Calculated properties

Task: estimate the PBEsol result for ε-SnCu3 [Pmmn] (-1.2% biaxial strain parallel to (010)).
Answer: electronic density of states near the Fermi level (within about 0.2 eV) 0.259 states/eV per atom, strain-induced change in total energy 2.005 meV atom⁻¹ and direction-averaged in-plane stress σ_ip (positive for tension) -1.979 GPa

Q: What does r2SCAN+SOC give for Ir4EuSrGe4 [Cmmm]?
A: The electronic density of states near the Fermi level (within about 0.2 eV) is 0.563 states/eV per atom, the largest atomic spin magnetic moment is 6.411 Bohr magnetons and the maximum on-site orbital magnetic moment (absolute value) is 0.276 Bohr magnetons.

Q: What does BEEF-vdW give for ordered Ba0.75Ca0.25 [Pm-3m] (at the lattice parameters of Ba3Sr)?
A: The electronic density of states near the Fermi level (within about 0.2 eV) is 1.885 states/eV per atom and the mean Fermi velocity ⟨v_F⟩ is 1.767 10⁵ m/s.

Q: What does r2SCAN+SOC give for Pd3VTi2Ge3 [Amm2] (remark: not the ground state; doubtful)?
A: The electronic density of states near the Fermi level (within about 0.2 eV) is 0.667 states/eV per atom.

Q: What does PBEsol give for ordered Sn0.2Ge0.2Si0.6 [R3m]?
A: The electronic density of states near the Fermi level (within about 0.2 eV) is 0.083 states/eV per atom.

Q: What does r2SCAN give for Co2CdP2 [I4/mmm] (-0.75% biaxial strain parallel to (100))?
A: The electronic density of states near the Fermi level (within about 0.2 eV) is 0.602 states/eV per atom, the strain-induced change in total energy is 1.267 meV atom⁻¹ and the direction-averaged in-plane stress σ_ip (positive for tension) is -2.046 GPa.

Q: What does revTPSS give for CaHfNbIr2 [I-4m2]?
A: The electronic density of states near the Fermi level (within about 0.2 eV) is 0.567 states/eV per atom.

Task: estimate the HSE06 result for MnCuGdGe2 [I-4m2].
Answer: electronic density of states near the Fermi level (within about 0.2 eV) 0.298 states/eV per atom, spin polarization ratio near the Fermi energy -47.30 % and largest atomic spin magnetic moment 7.150 Bohr magnetons